Computed values

With rev-vdW-DF2, we obtain for CF3 adsorbed on Rh(111) precovered with 4.0 I per nm² (1.01 nm² cell) a shortest adsorbate-to-substrate C–Rh bond distance of 2.03 Å and an intramolecular F–C bond length of the adsorbed species of 1.38 Å.
With rev-vdW-DF2, we obtain for CH2CHCH adsorbed on Al/Rh-terminated RhAl(110) a shortest adsorbate-to-substrate C–Rh bond distance of 2.10 Å, a shortest adsorbate-to-substrate C–Al bond distance of 2.19 Å, a longest C–H bond in the adsorbed species of 1.11 Å and a length of the longest C-C bond within the adsorbed species of 1.47 Å.